| Formula | Symmetry | System | Functional | Result |
|---|---|---|---|---|
| tetragonal Sc-Zr-Ni compound ScZr₂Ni₂ | P4/mbm | - | HSE06 | density of states within about 0.2 eV of the Fermi energy 0.737 states/eV per atom |
| trigonal Hf1 Se1 Te1 | P3m1 | As_Se (site 1 of 4), 1 in 16 | rVV10 | density of states within about 0.4 eV of the Fermi energy 0.227 states/eV per atom |